DFT results

crystal; case; functional; remark; result
NH3* + I* -> NH2* + HI* step on the Si-terminated NiSi2(111) slab; -; rev-vdW-DF2; "this method missed its lab check; a lower minimum lies just before the saddle"; E_act vs. separately adsorbed reactants 1.14 eV
wurtzite Ga0.75Sc0.25N with 8.33% La on the cation sublattice; stress-free, one quasi-random Ga32Sc12La4N48 cell; r2SCAN+rVV10; not checked against measurements; vL along c at constant D 6.78 km/s
clean TiN(100) surface with an adsorbed Nb_6 cluster; lowest form found, unreacted with the surface; r2SCAN+rVV10; "this method missed its lab check; a larger cell may hold a lower, longer shape"; "energy per atom to break the cluster up completely into isolated adatoms on the surface 2.18 eV; single-atom removal energy, referenced to an isolated adatom on the surface 3.23 eV; excess energy per atom relative to the bulk metal 1.35 eV; mean adsorption energy per atom relative to free atoms (positive = exothermic) 5.41 eV; dissociation energy into adsorbed 4-atom and 2-atom clusters 2.41 eV; dissociation energy into adsorbed 3-atom and 3-atom clusters 4.22 eV"
aqueous-phase Si–N bond breaking by HCl in silicon nitride modeled by the Si(OH)3-NHSiH3 cluster; 3 further explicit waters, etchant at 1 mol/L, its parts already together, associative path; ωB97M-V/SMD//B3LYP-D4; this method missed its lab check; "ΔG(separated reactants → reactant complex) at 25 °C -3.1 kJ/mol; G(TS1) − G(separated reactants) for Si–Cl formation at 25 °C 28.6 kJ/mol; ΔG(INT) vs. separated reactants (adduct, 25 °C) 21.9 kJ/mol; G(TS2) − G(separated reactants) for the Si–N bond-breaking step at 25 °C 40.9 kJ/mol; free energy of the product complex with respect to the isolated reactants at 25 °C 8.1 kJ/mol"
hawleyite (CdS); tungsten interstitial; DD-RSH-CAM; -; "nearest-neighbour W–S distance, charge state +4 2.31 angstrom; nearest-neighbour W–S distance, charge state +3 2.38 angstrom; nearest-neighbour W–S distance, charge state +2 2.30 angstrom; nearest-neighbour W–S distance, charge state +1 2.35 angstrom"
densified amorphous SiO2; one CO2 molecule; rev-vdW-DF2 on r2SCAN+rVV10 geometries; "not checked against measurements; the glass is a bond-switching model; in some cells a lower path may be missing"; "activation energy for permeation, from the gas phase to the top of the easiest path through the glass (median of 5 cells) 2.24 eV; median Ea for diffusion (highest transition state on the easiest route through the glass vs. the most stable site, n = 5 cells) 2.24 eV"
bare (0001) surface of α-Al2O3; C atom (bonded to 3 H and O) of intact adsorbed SiMe3(OMe), coverage 0.73 per nm²; r2SCAN+rVV10; at best metastable, as a reacted form is lower; "C-H bond distance 1.09 angstrom; C-O bond distance 1.46 angstrom; vertical position with respect to the top non-H surface atom prior to adsorption 2.7 angstrom"
non-crystalline In-Ga oxide of metal composition In:Ga = 1:5; "O atom (bonded to 3 Ga; 3.76 Å from the defect) at interstitial H (charge -1; as a hydroxyl; nearest metals Ga at 2.4 Å, Ga at 2.4 Å, In at 2.5 Å, In at 2.6 Å and Ga at 3.0 Å)"; HSE06 on r2SCAN geometries; "such values missed their lab check; a learned potential made the glass; metals trap two of the electrons, and in HSE06 such forms are almost never as stable as charge +1"; ¹⁷O QCC (C_Q) 2.89 MHz
Si(111), with one H on each top Si atom; etch step (*Si)GeCl3 + H2O(g) → *SiH + GeCl3(OH)(g) (H2O breaking the last Ge-Si back bond), 1.15 nm² cell; HSE06-D3(BJ)//r2SCAN+rVV10 with a CCSD(T) cluster correction; not checked against measurements; "binding energy of the reactant to the surface (negative if bound) -0.20 eV; ΔE_rxn with reactants and products at infinite separation 0.63 eV; reaction energy from separated reactants to adsorbed products 0.26 eV; E_des of the gaseous product 0.37 eV"
gaseous BH(NH2); name: amidohydridoboron; binary-encounter-Bethe (BEB) theory on Hartree-Fock orbitals with an ωB97M-V threshold; not checked against measurements; "maximum total electron ionization cross section σ_max 5.01 Å²; incident electron energy at maximum ionization cross section 70 eV"
reaction Sc(CH3NC(CH3)NCH2)(Me-amd)* → Sc(Me-amd)* + CH3NC(CH3)NCH2* on Al/Sc-terminated Al3Sc(111); Me-amd: N,N'-dimethylacetamidinate; RPBE//rev-vdW-DF2; -; activation energy (Ea) relative to the adsorbed reactant state 1.40 eV
uncharged aqueous species [VF3(H2O)3]; octahedral, triplet; ωB97M-V/SMD//B3LYP-D4 with 12 explicit outer waters; -; total IAO charge on the outer water molecules 0.16 e